Formula & Space group & Case & Method & Remark & Net magnetic moment [μB/atom] & experiment \\
\hline
Ba$_2$GeVS$_6$ & P-3m1, #164 & - & WC & - & 0.10 & - \\
Ni$_2$PdPt$_3$Fe$_2$ & Pmm2, #25 & - & DFT (PBEsol) & - & 1.14 & - \\
CdGaYEr & F-43m, #216 & - & DFT (PBEsol) & - & 0.62 & - \\
CuDyTl$_2$Cl$_6$ & Fm-3m, #225 & on the lattice of Cs2DyCuCl6 & DFT (PBEsol) & - & 0.50 & - \\
RuHfSr$_2$O$_6$ & P4/mmm, #123 & - & rVV10 & - & 0.21 & - \\
NiCoFe$_2$B$_2$ & Fmm2, #42 & +2.25% biaxial strain in the (001) plane & RPBE & - & 0.77 & - \\
VTiO$_4$ & I-4m2, #119 & -1% uniaxial strain along [001] & PBE+U & - & 0.17 & - \\
NiPt & P-6m2 & on the lattice of NiAg & DFT (PBE) & - & 0.50 & unstrained NiPt (disordered, Fm-3m): saturation moment per atom = 0.25 μB (disordered, vibrating sample magnetometer) \\
orthorhombic WMnO₄ & Cmmm & moments aligned ferromagnetically & DFT (PBE) & - & 0.71 & - \\
Fe$_4$Ti$_4$Ge$_5$Sn$_2$ & Fmm2, #42 & - & DFT (PBE) & - & 0.20 & - \\
Ni$_2$CoFe$_2$ & I4mm, #107 & - & PW91 & - & 1.52 & - \\
Cu$_2$AgCo & Pmm2, #25 & +0.8% uniaxial strain along [001] & DFT (PBEsol) & - & 0.39 & - \\
NbV$_2$TiO$_8$ & Cmmm, #65 & -1.5% uniaxial strain along [100], other dimensions held & DFT (PBE) & - & 0.25 & - \\
PdCrO2 & R-3m & - & DFT (PBEsol) & not the ground state & 0.71 & - \\
cobalt chloride (CoCl$_2$) & - & sheet, +1.5% uniaxial strain along a shortest lattice vector & PW91 & - & 1.00 & - \\
NiPdPtFe & Pmmm, #47 & -0.75% biaxial strain in the (010) plane & DFT (PBEsol) & - & 1.16 & - \\
FeNbTe4 & P2/m & at 3 GPa & r²SCAN+rVV10 & - & 0.35 & - \\
NiCo$_4$Ge & P-6m2, #187 & - & r2SCAN meta-GGA & - & 1.16 & - \\
Co$_3$Mn$_3$AsSbP & P-6, #174 & - & DFT (PBE) & - & 1.06 & - \\
NiPdCoMn & Pmmm, #47 & +1% biaxial strain in the (001) plane, other dimensions held & DFT-LDA & - & 1.35 & - \\
chromium(III) chloride (CrCl$_3$) & - & sheet, +3% biaxial strain in its plane & LDA (VWN) & - & 0.75 & - \\
Ni$_2$SrAs$_2$O$_8$ & R-3, #148 & - & PBE+U & - & 0.00 & - \\
TiCuAl2 & Imm2 & - & r2SCAN meta-GGA & - & 0.28 & - \\
TiKOTe & Pmm2, #25 & -1% biaxial strain in the (010) plane & DFT (PBE) & - & 0.27 & - \\
Fe$_4$MnB$_2$Ge & I4/mcm, #140 & - & DFT (PBE) & - & 1.09 & - \\
Mn$_2$OS & P2$_1$/m, #11 & -1.6% biaxial strain in the (100) plane & DFT (PBE) & - & 0.00 & - \\
rutile iron(II) fluoride & - & - & r2SCAN meta-GGA & - & 0.00 & FeF2 (amorphous): saturation moment per atom = 1.3 μB (film, approximate; saturated at high field, below 21 K, magnetization) \\
Ge2VSbTe5 & P3m1 & -2.25% biaxial strain in the (0001) plane, other dimensions held & rev-vdW-DF2 & - & 0.23 & - \\
VBiSe$_4$ & Cm, #8 & at 2 GPa & PBE+D3(BJ) & - & 0.04 & - \\
V$_2$NiNa$_2$O$_7$ & P1, #1 & - & PBE+U & - & 0.17 & - \\
ZnSmSi & P4/nmm, #129 & -1.5% uniaxial strain along [100] & DFT (PBE) & - & 2.01 & - \\
Sn$_3$CuO$_4$ & Fmm2, #42 & - & PW91 & - & 0.00 & - \\